Calculated properties

Crystal & Space group & Functional & Density [g/cm³] & Cohesive energy [eV/atom] & States at Fermi level [per eV per atom] \\
\hline
MgPt$_{2}$Ga & P4/mmm, #123 & DFT (r2SCAN) & 13.28 & 4.75 & 0.242 \\